According to r²SCAN+rVV10, the Hf adatom on single-layer 1T-ZrS₂ (remark: this method missed its lab check on metal adatoms) has an atomic adsorption energy with respect to the isolated atom (negative means binding) of -5.551 eV.
At the RPBE level, a single W adatom on Al(111) under 1.5% of biaxial tension (remark: the same calculation in r2SCAN+rVV10 missed its lab check on metal adatoms) shows an atomic adsorption energy with respect to the isolated atom (negative means binding) of -3.969 eV.